Calculated properties

r2SCAN+rVV10 gives a free-standing (101) slab of tetragonal (P42/nmc) HfO2 with 6 cation layers (indexed using lattice constants 3.6 × 3.6 × 5.2 Å, uncoated, 1 V_O and 2 Hf-site In per lateral cell of 45 Å², dopants confined to the second cation plane from the top) (remark: this method missed its lab check; the doped film is only metastable; the doped film is only metastable with the dopants in the middle; includes a rearrangement of a face with the dopants in the middle) an In segregation energy relative to the film centre, negative when favourable of -0.401 eV per In.

r2SCAN+rVV10 gives a freestanding (0001)-oriented film of wurtzite ZnO (P63mc, 7 cation layers thick) (2×2 cell, with 2 × (OH⁻ added on the positive face and H⁺ added on the negative face), doped with 1 In for Zn and 1 N for O per 36 Å² cell, dopants in the outermost cation layer at the polarization's positive face) (remark: this method missed its lab check) an In segregation energy relative to the film centre, negative when favourable of -1.064 eV per In.